{"compound": "clean Ge(001)-(2×1)", "system": "reaction AsH3(g) → AsH2* + H* (dissociative adsorption) at neighbouring atoms of two dimers in one row (bare Ge and bare Ge), 2.56 nm² slab cell", "method": "RPBE//r2SCAN+rVV10", "remark": "not checked against measurements", "energy of adsorption before reaction, with negative values for bound states [eV]": -0.20, "reaction energy relative to the separated reactants [eV]": -0.79}
{"compound": "gas-phase ligand-exchange reaction SiHCl₃ + AlI₃ → SiCl₃I + AlHI₂", "method": "CCSD(T)//ωB97X-D3(BJ)", "remark": "not checked against measurements; its basis overbinds saddles with such heavy atoms, so the barrier is probably too low", "enthalpy barrier at 298 K with respect to the free reactants on the singlet potential energy surface [kJ mol⁻¹]": 94.7}
{"compound": "nitrogen-on-oxygen substitutional defect in amorphous indium-gallium-zinc oxide (In:Ga:Zn molar ratio of 3:1:1)", "system": "O site originally coordinated by four In atoms at 2.10, 2.18, 2.23 and 2.40 Å", "method": "HSE06 (relaxed in HSE06)", "remark": "a learned potential made the glass; not checked against measurements, and a related check on crystals missed; one site in one model", "(1-/1+) CTL above the VBM [eV]": 1.22}
{"compound": "Mo", "space_group": "Im3̄m", "system": "self-supporting film (orientation (111), thickness 2.28 nm), [12̄1] transport, 25 ML slab, 300 K", "method": "PBEsol on rescaled r2SCAN geometries", "remark": "not checked against measurements", "ballistic conductance per unit width at E − E_F = -0.2 eV [G₀/nm]": 16.9, "ballistic conductance per unit width at E − E_F = -0.1 eV [G₀/nm]": 15.9, "ballistic conductance per unit width at E − E_F = +0.1 eV [G₀/nm]": 14.2, "ballistic conductance per unit width at E − E_F = +0.2 eV [G₀/nm]": 15.9}